First-principles data

According to Meep, on r²SCAN with the gap of HSE06, In6ReO12 [R-3] has a wire-grid extinction ratio at 248 nm of 20.0 dB and a wire-grid transmittance at 248 nm of 48 %. At the Meep, on r²SCAN level, LaTl2In [P4/mmm] shows a wire-grid extinction ratio at 248 nm of 20.8 dB and a wire-grid transmittance at 248 nm of 48 %. At the Meep, on r²SCAN with the gap of HSE06 level, rhombohedral Al4C3 [R-3m] shows a wire-grid extinction ratio at 248 nm of 18.8 dB and a wire-grid transmittance at 248 nm of 18 %. At the Meep, on r²SCAN with the gap of HSE06 level, PtSnS [P213] shows a wire-grid extinction ratio at 248 nm of 31.1 dB and a wire-grid transmittance at 248 nm of 46 %. According to Meep, on r²SCAN, Ba2Ni2I [No. 187] has a wire-grid extinction ratio at 248 nm of 14.0 dB and a wire-grid transmittance at 248 nm of 52 %. According to Meep, on r²SCAN+U, CuCr2O4 [No. 141] (gap: own, wavelength: 248, period: 100, width: 30, height: 150) has a wire-grid extinction ratio at 248 nm of 13.3 dB and a wire-grid transmittance at 248 nm of 63 %. According to Meep, on r²SCAN, Th3UN6 [No. 148] (gap: own, wavelength: 248, period: 100, width: 30, height: 150) has a wire-grid extinction ratio at 248 nm of 51.2 dB and a wire-grid transmittance at 248 nm of 41 %. At the Meep, on r²SCAN+rVV10 level, AgNb2Te4 [No. 6] shows a wire-grid extinction ratio at 248 nm of 33.0 dB and a wire-grid transmittance at 248 nm of 46 %. At the Meep, on r²SCAN+rVV10 level, PdSbTe [No. 198] shows a wire-grid extinction ratio at 248 nm of 20.0 dB and a wire-grid transmittance at 248 nm of 44 %. At the Meep, on r²SCAN+rVV10 level, KHgAs [No. 194] shows a wire-grid extinction ratio at 248 nm of 16.8 dB and a wire-grid transmittance at 248 nm of 41 %. At the Meep, on r²SCAN+rVV10 level, Dy6FeTe2 [P-62m] shows a wire-grid extinction ratio at 248 nm of 26.4 dB and a wire-grid transmittance at 248 nm of 44 %. According to Meep, on r²SCAN with the gap of HSE06, Sc4C3 [I-43d] has a wire-grid extinction ratio at 248 nm of 38.4 dB and a wire-grid transmittance at 248 nm of 43 %. At the Meep, on r²SCAN with the gap of HSE06 level, Mn4Nb2O9 [No. 165] shows a wire-grid extinction ratio at 248 nm of 9.9 dB and a wire-grid transmittance at 248 nm of 64 %. At the Meep, on r²SCAN+U with the gap of HSE06 level, Mg2V3O8 [No. 12] shows a wire-grid extinction ratio at 248 nm of 20.2 dB and a wire-grid transmittance at 248 nm of 53 %. According to Meep, on r²SCAN+rVV10 with the gap of HSE06, Ag2CdGeTe3Se [No. 8] has a wire-grid extinction ratio at 248 nm of 37.1 dB and a wire-grid transmittance at 248 nm of 43 %. At the Meep, on r²SCAN level, Ca2Rh3Bi5 [No. 72] shows a wire-grid extinction ratio at 248 nm of 27.1 dB and a wire-grid transmittance at 248 nm of 47 %.